Compound, Space group, Case, Functional, Remark, "d_min(Ge–O), q = +2 [Å]", "off-center distance of the Ge dopant, charge state +2 [Å]"
Pb2ZrTiO6, R3m, Ge on Ti's site, DFT (r2SCAN), this charge state isn't settled, 1.87, 0.17